We ran GGA-PBEsol on Ag$_{6}$AsPS$_{6}$ (R3, rhombohedral) (uniaxial [0001] strain of -1.2%) and found that its CBM effective mass is 0.45 mₑ.

When HfOs (Pm-3m, cubic) (ε$_{biax}$ = -1% in the (111) plane) is calculated with PW91, the electronic DOS in a window of about ±0.2 eV centered on the Fermi energy is 0.145 states/eV per atom, the E$_{strained}$ − E$_{unstrained}$ is 4.216 meV atom⁻¹ and the average in-plane stress (tensile positive) is -3.944 GPa.

Experiment gives Ni (Fm-3m) an ordered moment of 0.6 μB (fcc, for Ni, 0 K, neutron diffraction). We ran GGA-PBE on nickel (Ni) (Fm-3m, cubic) and found that its electronic DOS in a window of about ±0.2 eV centered on the Fermi energy is 1.590 states/eV per atom, its mean magnitude of the group velocity on the Fermi surface is 2.960 10⁵ m/s, its spin polarization around the Fermi energy is -78.97 % and its maximum atom-resolved spin moment is 0.680 μ_B.

When Cs$_{4}$Fe$_{2}$S$_{5}$ (Cm, monoclinic) is calculated with HSE (remark: not the ground state), the net magnetization is 0.7 Bohr magnetons per atom.

When PtCu (Pm-3m, cubic) is calculated with r²SCAN (remark: doubtful: it includes the strain energy of another functional's geometry), the formation energy per atom is -0.1 eV per atom.

We ran GGA-PBE on SnSi$_{2}$O$_{6}$ (C2, monoclinic) (under 3 GPa pressure) and found that its mean atomic volume is 14 Å3/atom.

When Nb$_{3}$AsP$_{2}$ (Cm, monoclinic) (ε$_{biax}$ = -1% in the (010) plane) is calculated with GGA-PBEsol, the mean atomic volume is 16 Å3/atom.

When TaWNi6 (P-6m2) (-0.8% biaxial strain in the (0001) plane) is calculated with PET-OMat-S (machine-learned potential), the E$_{strained}$ − E$_{unstrained}$ is 2.368 meV atom⁻¹ and the average in-plane stress (tensile positive) is -3.974 GPa.